First-principles data

formula; space group; functional; remark; net moment [μB/atom]
Ca12Ga14O33; I-4; r²SCAN; -; 0.00
MnFeSn₄; I422; r²SCAN; -; 0.00
Zr₂B; I4/m; r²SCAN; -; 0.00
CaNi₉Si₂; I4₁/amd; r²SCAN; -; 0.00
Hg₂ZnTe₃; Cc; HSE06; -; 0.00
DyRu₂B; Pnma; r²SCAN; 4f moments left out; 0.00
cryolite-type Na3CuF6; P21/c; r²SCAN+rVV10; the magnetic order is undecided; 0.20
chalcostibite CuSbS₂; -; r²SCAN+rVV10; -; 0.00
Ta₄Co₄Si₇; I4/mmm; r²SCAN; the magnetic order is undecided; 0.00
Pr₃NSe₃; Pnma; r²SCAN+rVV10; 4f moments left out; 0.00
Cs₂CoSiO₄; I4̄; r²SCAN+U; -; 0.00
KSbTeO6; P-6c2; r²SCAN+rVV10; -; 0.00
Na₃Ba₃Au₂; P6̄2m; r²SCAN; -; 0.00
Rh₃Zn₅; Cmmm; r²SCAN; -; 0.00
Bi₂Au₄O₅; Pnna; B3LYP; -; 0.00
Mg₂PtSi₂; C2/m; r²SCAN; -; 0.00